[DFT-HSE06] GaAl2P2As [#119], +4.5% uniaxial strain along [110]: calculated smallest valence-to-conduction band gap at the same k-point = 2.265 eV